Calculated properties

| Formula | Symmetry | Functional | Result |
|---|---|---|---|
| YAuSnTe3 | P21/m | r2SCAN+rVV10 | avg. Bader vol. (Y) 16.0 Å3; avg. Bader vol. (Au) 23.7 Å3; avg. Bader vol. (Sn) 25.3 Å3; avg. Bader vol. (Te) 37.4 Å3 |
| Bi<sub>5</sub>SnIn<sub>7</sub> | Cm | r2SCAN+rVV10 | avg. Bader vol. (In) 26.7 Å3; avg. Bader vol. (Sn) 30.4 Å3; avg. Bader vol. (Bi) 33.6 Å3 |
| N<sub>2</sub>H<sub>8</sub>NbCl<sub>6</sub> | Fm-3m | r2SCAN+rVV10 | avg. Bader vol. (N) 15.0 Å3; avg. Bader vol. (H) 2.9 Å3; avg. Bader vol. (Nb) 11.9 Å3; avg. Bader vol. (Cl) 29.1 Å3 |
| C<sub>6</sub>H<sub>5</sub>O<sub>3</sub>PSn | Cc | r2SCAN+rVV10 | avg. Bader vol. (Sn) 25.5 Å3; avg. Bader vol. (H) 6.5 Å3; avg. Bader vol. (C) 11.5 Å3; avg. Bader vol. (P) 3.4 Å3; avg. Bader vol. (O) 16.6 Å3 |
| PuAc<sub>3</sub>Na<sub>4</sub>S<sub>8</sub> | R-3m | r2SCAN+rVV10 | avg. Bader vol. (Na) 9.8 Å3; avg. Bader vol. (Ac) 24.4 Å3; avg. Bader vol. (Pu) 21.2 Å3; avg. Bader vol. (S) 35.5 Å3 |
| La2AgAu3Si4 | P-4m2 | r²SCAN | avg. Bader vol. (La) 21.5 Å3; avg. Bader vol. (Ag) 19.2 Å3; avg. Bader vol. (Au) 23.9 Å3; avg. Bader vol. (Si) 15.9 Å3 |
| Zr<sub>3</sub>O | P6<sub>3</sub>22 | r²SCAN | avg. Bader vol. (Zr) 20.5 Å3; avg. Bader vol. (O) 10.3 Å3 |
| Pt<sub>2</sub>Eu<sub>2</sub>O<sub>7</sub> pyrochlore | - | r²SCAN | avg. Bader vol. (Eu) 14.5 Å3; avg. Bader vol. (Pt) 13.1 Å3; avg. Bader vol. (O) 11.7 Å3 |
| V<sub>2</sub>CdO<sub>6</sub> | C2/m | r²SCAN | avg. Bader vol. (Cd) 14.2 Å3; avg. Bader vol. (V) 7.2 Å3; avg. Bader vol. (O) 15.5 Å3 |
| Co<sub>2</sub>La<sub>8</sub>C | C2/m | r²SCAN | avg. Bader vol. (La) 32.7 Å3; avg. Bader vol. (Co) 25.6 Å3; avg. Bader vol. (C) 18.3 Å3 |
| Ga<sub>3</sub>Zn<sub>2</sub>Sc | Cmmm | r²SCAN | avg. Bader vol. (Sc) 11.3 Å3; avg. Bader vol. (Zn) 15.5 Å3; avg. Bader vol. (Ga) 18.4 Å3 |
| Al<sub>2</sub>Ga<sub>2</sub>Mg | C2/c | r²SCAN | avg. Bader vol. (Mg) 6.6 Å3; avg. Bader vol. (Ga) 23.6 Å3; avg. Bader vol. (Al) 17.5 Å3 |
| Pt<sub>2</sub>LuB | P6<sub>2</sub>22 | r²SCAN | avg. Bader vol. (Lu) 13.5 Å3; avg. Bader vol. (Pt) 21.4 Å3; avg. Bader vol. (B) 6.7 Å3 |
| Ga<sub>2</sub>RuCa<sub>2</sub> | Immm | r²SCAN | avg. Bader vol. (Ca) 14.8 Å3; avg. Bader vol. (Ru) 31.4 Å3; avg. Bader vol. (Ga) 24.5 Å3 |
| Cs2Tb6N2Te7 | C2/m | r2SCAN+rVV10 | avg. Bader vol. (Cs) 39.8 Å3; avg. Bader vol. (Tb) 17.7 Å3; avg. Bader vol. (N) 16.1 Å3; avg. Bader vol. (Te) 48.2 Å3 |
| C14H18O7 | P21 | r2SCAN+rVV10 | avg. Bader vol. (C) 8.6 Å3; avg. Bader vol. (H) 5.8 Å3; avg. Bader vol. (O) 14.9 Å3 |
| RhMgBa<sub>3</sub>O<sub>6</sub> | R-3c | r²SCAN | avg. Bader vol. (Ba) 22.5 Å3; avg. Bader vol. (Mg) 5.2 Å3; avg. Bader vol. (Rh) 10.8 Å3; avg. Bader vol. (O) 14.0 Å3 |
| PuAg<sub>2</sub>NaCl<sub>6</sub> | R-3 | r2SCAN+U | avg. Bader vol. (Na) 9.2 Å3; avg. Bader vol. (Ag) 20.3 Å3; avg. Bader vol. (Pu) 20.6 Å3; avg. Bader vol. (Cl) 31.9 Å3 |
| BiCdF6 | P-31c | r²SCAN | avg. Bader vol. (Bi) 14.7 Å3; avg. Bader vol. (Cd) 14.5 Å3; avg. Bader vol. (F) 16.8 Å3 |
| GaNi<sub>4</sub>Y | Cmmm | r²SCAN | avg. Bader vol. (Y) 14.4 Å3; avg. Bader vol. (Ni) 13.6 Å3; avg. Bader vol. (Ga) 14.0 Å3 |
| Al<sub>2</sub>ZnHf<sub>2</sub> | C2/m | r²SCAN | avg. Bader vol. (Hf) 17.0 Å3; avg. Bader vol. (Zn) 22.0 Å3; avg. Bader vol. (Al) 16.7 Å3 |
| Ga<sub>3</sub>AsSe<sub>3</sub> | Cm | r2SCAN+rVV10 | avg. Bader vol. (Ga) 15.2 Å3; avg. Bader vol. (As) 28.0 Å3; avg. Bader vol. (Se) 31.7 Å3 |
| AlW<sub>2</sub>Ge<sub>3</sub> | P4mm | r²SCAN | avg. Bader vol. (W) 18.5 Å3; avg. Bader vol. (Al) 6.4 Å3; avg. Bader vol. (Ge) 15.5 Å3 |
| AuCuNi | C2/m | r²SCAN | avg. Bader vol. (Ni) 11.1 Å3; avg. Bader vol. (Cu) 11.0 Å3; avg. Bader vol. (Au) 17.5 Å3 |
| Cs3GaSn4 | Pmmn | r²SCAN | avg. Bader vol. (Cs) 43.6 Å3; avg. Bader vol. (Ga) 28.0 Å3; avg. Bader vol. (Sn) 45.8 Å3 |
| La2SbO | P4/nmm | r2SCAN+rVV10 | avg. Bader vol. (La) 22.7 Å3; avg. Bader vol. (Sb) 44.6 Å3; avg. Bader vol. (O) 12.6 Å3 |
| Rh<sub>3</sub>Zr<sub>3</sub>Hf<sub>2</sub> | Immm | r²SCAN | avg. Bader vol. (Hf) 18.3 Å3; avg. Bader vol. (Zr) 14.6 Å3; avg. Bader vol. (Rh) 22.9 Å3 |
| GaIr<sub>5</sub>Mg<sub>2</sub>B<sub>2</sub> | P4/mbm | r²SCAN | avg. Bader vol. (Mg) 5.1 Å3; avg. Bader vol. (Ir) 19.2 Å3; avg. Bader vol. (Ga) 10.2 Å3; avg. Bader vol. (B) 6.3 Å3 |
| Mn<sub>3</sub>Cm<sub>2</sub>Sb<sub>3</sub>O<sub>14</sub> | C2/m | r2SCAN+U | avg. Bader vol. (Mn) 10.1 Å3; ⟨V<sub>Bader</sub>⟩(Cm) 16.7 Å3; avg. Bader vol. (Sb) 8.8 Å3; avg. Bader vol. (O) 13.0 Å3 |
| AlZn<sub>2</sub>Au<sub>4</sub>Sc | R-3m | r²SCAN | avg. Bader vol. (Sc) 10.6 Å3; avg. Bader vol. (Au) 22.9 Å3; avg. Bader vol. (Zn) 12.6 Å3; avg. Bader vol. (Al) 6.7 Å3 |
| Ba4RuCuZn2 | P-6m2 | r2SCAN+rVV10 | avg. Bader vol. (Ba) 46.5 Å3; avg. Bader vol. (Ru) 30.5 Å3; avg. Bader vol. (Cu) 24.8 Å3; avg. Bader vol. (Zn) 23.1 Å3 |
| In<sub>2</sub>YGeTe<sub>4</sub> | P2/m | r2SCAN+rVV10 | avg. Bader vol. (Y) 16.5 Å3; avg. Bader vol. (In) 25.1 Å3; avg. Bader vol. (Ge) 21.2 Å3; avg. Bader vol. (Te) 38.8 Å3 |